When CuSe (P63/mmc) is measured, the formation enthalpy is -39.5 kJ/mol (α, 298.15 K, direct synthesis calorimetry). klockmannite copper(II) selenide was studied in r²SCAN, where its formation energy from the elements equals -0.19 eV/atom.
TaMoS<sub>4</sub> [R3m] was studied in optB88-vdW, where its cell volume per atom equals 18.8 Å3/atom.
AuAg<sub>2</sub>Sn<sub>3</sub> [Fmm2] (uniaxial strain ε = -1% along [100]) was studied in PET-OMAD-S (machine-learned potential), where its E<sub>strained</sub> − E<sub>unstrained</sub> equals 0.351 meV/atom and its applied uniaxial stress (σ > 0 for tension) equals -0.520 GPa.
Within PET-MAD-S 1.6 (machine-learned potential), Mg<sub>5</sub>S<sub>4</sub>Se [R3m] is found to have a lowest zone-center optical phonon frequency (negative if imaginary) of 45.67 1/cm.
ZrNbC<sub>2</sub> [P-6m2] was studied in PET-OMat-S (machine-learned potential), where its lowest zone-center optical phonon frequency (negative if imaginary) equals 107.9 1/cm.
Ca6N2PSb [P4/mmm] was studied in PBEsol, where its cell parameter a equals 4.741 Å, its cell length c equals 9.480 Å, its density equals 3.283 g/cc and its average nearest-neighbor distance ⟨d<sub>NN</sub>⟩ equals 2.555 Å.
Ti<sub>2</sub>MoFe [P2/m] (uniaxial strain ε = -2% along [001]) was studied in MACE-MPA-0 (machine-learned potential), where its cell volume per atom equals 14.7 Å3/atom.
CoSb6S2 [P-62m] was studied in LDA, where its density equals 7.159 g/cc, its average nearest-neighbor distance ⟨d<sub>NN</sub>⟩ equals 2.808 Å, its cell parameter a equals 7.830 Å, its cell length c equals 3.729 Å and its average of the 9 shortest interatomic distances from the S site equals 3.088 Å.